Q: What does rev-vdW-DF2//r2SCAN+rVV10 give for the reaction N-H* + Sn(NMe2)4 → N-Sn(NMe2)3* + HNMe2 (first ligand exchange) on NH2-terminated α-cristobalite SiO2(101) surface (4.9 groups per nm²) (surface supercell of 1.63 nm²) (remark: r2SCAN+rVV10 missed its lab check on barriers; the surface is metastable, as it has a lower form)?
A: The Ea (relative to the adsorbed state) is 0.70 eV, the transition state energy with respect to the isolated reactants is -0.10 eV, the reverse reaction barrier relative to the adsorbed product state is 0.43 eV and the overall energy barrier including desorption (largest rise from any state to a later one) is 0.70 eV.

Q: What does RPBE//r2SCAN+rVV10 give for the ligand transfer F* + AlCl3 → Cl* + AlFCl2, which hands Cl to a top Zn atom (originally bonded to 4 F and 1 O) on surface-fluorinated wurtzite ZnO(10-10), θ(F) = 11.9 nm⁻² (cell area 1.34 nm²) (remark: r2SCAN+rVV10 missed its lab check on barriers; a higher saddle may lie on the way; a lower path may exist; other bonds change too; the surface is metastable, as it has a lower form)?
A: The activation barrier from an intermediate is 0.56 eV, the TS energy relative to separated reactants is -0.67 eV, the ETS − E_intermediate for the reverse step is 1.12 eV and the overall barrier including desorption (largest rise from any state to a later one) is 1.38 eV.